Calculated properties

Al(C2H5)I2(a) → AlI2(a) + C2H5(a) at the Al-terminated Al3Ta(110) surface; harmonic transition-state theory on optB88-vdW//rev-vdW-DF2 (remark: the same calculation in rev-vdW-DF2 missed its lab check on barriers); log₁₀ of the forward rate constant k_f (s⁻¹) at 200 °C 4.9; log₁₀ of the forward rate constant k_f (s⁻¹) at 300 °C 6.2; log₁₀ of the forward rate constant k_f (s⁻¹) at 400 °C 7.2; log10 k_b (s⁻¹ per site, unit coverages) at 300 °C 9.4; log10 of the reaction probability per incident gas molecule at 300 °C 0.0
splitting of chemisorbed AlH2I into adsorbed AlHI and a hydrogen adatom on Al-terminated θ-CuAl2(001); harmonic transition-state theory on optB88-vdW//rev-vdW-DF2 (remark: the same calculation in rev-vdW-DF2 missed its lab check on barriers); log₁₀ of the forward rate constant k_f (s⁻¹) at 200 °C 9.4; log₁₀ of the forward rate constant k_f (s⁻¹) at 300 °C 10.0; log₁₀ of the forward rate constant k_f (s⁻¹) at 400 °C 10.5; log10 k_b (s⁻¹ per site, unit coverages) at 300 °C 10.6; log10 of the reaction probability per incident gas molecule at 300 °C 0.0
reaction Ni(CH2CHCH2)(Cp)* → Ni(CH2CHCH2)* + (Cp)* on Al/Ni-terminated NiAl(110) precovered with 12.8 Al per nm², 0.94 nm² cell; harmonic transition-state theory on r2SCAN+rVV10//rev-vdW-DF2 (remark: the same calculation in rev-vdW-DF2 missed its lab check on clean surfaces' barriers; DFT didn't follow the whole path); log₁₀ of the forward rate constant k_f (s⁻¹) at 200 °C 7.9; log₁₀ of the forward rate constant k_f (s⁻¹) at 300 °C 8.8; log₁₀ of the forward rate constant k_f (s⁻¹) at 400 °C 9.5; log10 of the reaction probability per incident gas molecule at 300 °C -2.1
reaction Al(C2H5)3* → Al(C2H5)2* + C2H5* on Al-terminated RuAl(100) precovered with 1.9 tmm per nm², 1.07 nm² cell, tmm: trimethylenemethane; harmonic transition-state theory on optB88-vdW//rev-vdW-DF2 (remark: the same calculation in rev-vdW-DF2 missed its lab check on clean surfaces' barriers; the barrier may be too high, as the path starts above the reactants' lowest state; may be too fast, as any rise to the separated fragments isn't counted); log₁₀ of the forward rate constant k_f (s⁻¹) at 200 °C 1.9; log₁₀ of the forward rate constant k_f (s⁻¹) at 300 °C 3.9; log₁₀ of the forward rate constant k_f (s⁻¹) at 400 °C 5.2; log10(reaction probability per collision from the gas) at 300 °C, site blocking by the layer ignored -2.0